1. KSbBr2F2 (P2/c): HSE calculated band gap 4.17 eV
2. CaIn₂Te₃I₂ (#156): HSE calculated band gap 1.39 eV
3. KNa(IO₃)₂ (#146): an optimally tuned hybrid with spin-orbit coupling calculated band gap 5.09 eV
4. GaAlSe3 (Cc): HSE calculated band gap 2.43 eV
5. NaHfF₅ (#62): r²SCAN calculated band gap 8.06 eV
6. Rb₂SiTe₃ (#12): G0W0 with spin-orbit coupling calculated band gap 2.35 eV
7. Na₂Li₂SrP₂ (#166): G0W0 with spin-orbit coupling calculated band gap 2.26 eV
8. LiNO₂ (#44): HSE calculated band gap 4.00 eV